compound; space group; system; measured; method; remark; result
LiTi2As3; P-4m2; -; -; PET-OMat-S (machine-learned potential); -; incompressibility 93 GPa
Nb5VMo2; C2; -3% uniaxial strain along [100]; -; r²SCAN; -; frequency of the lowest Γ-point optical mode (negative values denote imaginary frequencies) 152.7 cm^-1
Bi2O2S; P-3m1; under biaxial strain of -2% in the (0001) plane; -; PET-OMat-S (machine-learned potential); -; "E_strain 6.664 meV atom⁻¹; avg. in-plane stress (+ = tension) -2.970 GPa"
Mg3ZrPd4; P4/mmm; -; -; r²SCAN; -; formation energy per atom -0.70 eV atom⁻¹
ordered Mg0.5Cd0.5Se; P-4m2; under biaxial strain of +0.75% in the (100) plane; -; r²SCAN; -; static dielectric constant ε_0 8.2
FeCo2AlC; P4/mmm; under biaxial strain of +1% in the (100) plane; -; PBEsol; -; net spin moment 0.20 Bohr magnetons per atom
PbCd2ZnSe4; Pm; under biaxial strain of -2.4% in the (001) plane; -; r²SCAN; without LO-TO splitting; highest Γ-point phonon frequency 213 cm^-1
CaMgRh2N2; P4/mmm; -; -; PET-OMAD-S (machine-learned potential); -; "C11 179.3 GPa; C12 15.83 GPa; C13 100.8 GPa; C33 559.9 GPa; C44 49.46 GPa"
Mg2BeHgZn2Te3S3; P1; -; -; optPBE-vdW; -; V/N 25.8 Å3/atom
Mg2CaBN3; P63/mmc; under biaxial strain of -1.5% in the (0001) plane; -; SOGGA; -; "mean density of states in a window of roughly ±0.4 eV centred on E_F 0.200 states/eV per atom; E_strain 4.118 meV atom⁻¹; avg. in-plane stress (+ = tension) -3.062 GPa"
SrSO4; I41/amd; -; SrSO4 (Pnma): formation enthalpy -1453.1 kJ/mol, or -2.5101 eV/atom (298 K); PBEsol; -; formation energy per atom -2.33 eV atom⁻¹
Ag5Cu; Pmmm; -; -; MACE-MPA-0 (machine-learned potential); -; frequency of the lowest Γ-point optical mode (negative values denote imaginary frequencies) 43.18 cm^-1